Computed values

At the DFT (r2SCAN) level, a SrPd2P2(100) slab in No. 139 (slab thickness = 8.4 Å) shows an electron work function of 3.7 eV. According to DFT (PBEsol), a neutral Pt-on-Pd antisite in Pt3PdGeSi3 in Pm (32-atom cell) has an average outward relaxation of the first-neighbor shell around the defect of 0.008 Å and a maximum atomic displacement in the host lattice of 0.044 Å. According to PET-OMAD-S+D3(BJ) (machine-learned potential), a neutral vacant Se site (Va_Se) (site 1 of 2) in ordered In0.5Ga0.5AlSe3 in No. 146 (30-atom supercell, referenced to the pure elements) has a ΔEf of 2.3 eV. According to DFT (r2SCAN), TaW3Mo2 in Cm has a N(E) within ~0.4 eV of EF of 0.402 states/eV per atom. According to LAK, a neutral vacant Mo site (Va_Mo) (site 1 of 2) in MoN in No. 194 (32 atoms per supercell) has a N(E) within ~0.4 eV of EF of 0.369 states/eV per atom. At the DFT (PBE) level, a PdNiGeSi(010) slab in No. 31 (slab thickness = 17.1 Å) shows a N(E) within ~0.2 eV of EF of 0.419 states/eV per atom. At the PET-OMAD-S (machine-learned potential) level, HfTiMo2C4 in C2/m shows a min. optical phonon freq. at Γ (imag. as negative) of 124.4 cm-1. At the rev-vdW-DF2 level, a neutral W-on-Te antisite (next to 3 Mo) in WMoSe2Te2 in P3m1 (24-atom cell, from the pure elements) shows a ΔEf of 4.8 eV.